Be2Zn2STe3 [Cm], +3% biaxial strain in the (001) plane by PBEsol → calculated direct band gap 1.137 eV